Computed values

crystal; system; method; distance from the Al antisite atom to the nearest Ir atom [Å]; nearest-neighbour Al-Al distance of the antisite atom [Å]; q_Bader(Al antisite) [e]; atomic volume of the Al antisite from Voronoi tessellation [Å^3]
Al_Ir at the Σ5 (310)[001] STGB of CsCl-type IrAl; most stable site, one antisite atom per 0.85 nm²; r²SCAN; 2.41; 2.64; 1.72; 15.3